DFT results

Within HSE06, SrBi2O6 (P-31m, #162) (+1% uniaxial strain along [11-20]) is found to have an onset of strong absorption (10 per μm) of 3.444 eV, a reflectance at 589 nm of 12.51 %, a refractive index at 589 nm of 2.094, an extinction coefficient at 589 nm of 0.000, a refractive index at 193 nm of 2.001 and an extinction coefficient at 193 nm of 0.591. Within SevenNet-l3i5+D3(BJ) (machine-learned potential), carbon dioxide (P4_2/mnm, #136) (at 4 GPa) is found to have a lowest optical phonon at the zone centre (negative if imaginary) of 99.87 cm⁻¹. Sc2YS (R-3m, #166) was studied in r²SCAN, where its density equals 3.645 g/cm³, its mean distance to the nearest neighbour equals 2.800 Å, its lattice constant a equals 3.555 Å, its lattice constant c equals 26.33 Å and its mean distance from the Y site to its 6 nearest neighbours equals 3.517 Å. scandium oxychloride (Pmmn, #59) was studied in G0W0+BSE, where its binding energy of the lowest direct exciton equals 1.090 eV, its energy of the lowest bright exciton equals 6.609 eV and its refractive index at 589 nm with excitons equals 1.855. Within HSE06, NbCd3 (Pm-3m) is found to have a density of states within about 0.2 eV of the Fermi level of 0.326 states/eV per atom and a mean Fermi velocity of 6.450 10⁵ m/s. Within SOGGA, PbSnGePAs (P1) is found to have a theoretical band gap of 0.00 eV. Sc3Ni2Cd (P4/mmm, #123) was studied in LDA, where its density of states within about 0.2 eV of the Fermi level equals 0.736 states/eV per atom. CoPt4 (I4/mmm, #139) (+0.8% biaxial strain in the (001) plane) was studied in PBEsol, where its lattice constant a equals 2.743 Å, its lattice constant c equals 18.98 Å, its density equals 19.53 g/cm³, its mean distance to the nearest neighbour equals 2.656 Å, its shortest distance from Co to its first shell of neighbours equals 2.599 Å and its longest distance from Co to its first shell of neighbours equals 2.743 Å.